Computed values

- lithium chromium oxide LiCr2O4 [#91]: r2SCAN+U volume 9.7 Å³/atom
- Ag2GeLi2S4 [#68]: DFT-r2SCAN volume 23.4 Å³/atom